Calculated properties

the gas-phase dissociative electron attachment e⁻ + MoCl2(NCMe)2 → MoCl2(NCMe)⁻ + MeCN (NCMe: acetonitrile) was studied in PBE0-D3(BJ)//ωB97X-D3(BJ) (remark: not checked against measurements; a ground state's spin is unsure), where its thermochemical threshold E$_{th}$(0 K) equals -1.02 eV.